DFT results

Q: What does r²SCAN+rVV10 with HSE06 band edges give for P4/mbm Ta3B2(100)/R3m InGaZnO4(11-20) (remark: this method failed a lab check: a barrier's change between two metals on one substrate)?
A: The electron barrier height is -0.0326 eV and the hole barrier height is 3.02 eV.

Task: estimate the r²SCAN+rVV10 with HSE06 band edges result for 1L MoSSe (Se side down) supported on Y(0001) (remark: this method failed a lab check: a barrier's change between two contacts, against spectra).
Answer: electron barrier height 0.655 eV and hole barrier height 1.29 eV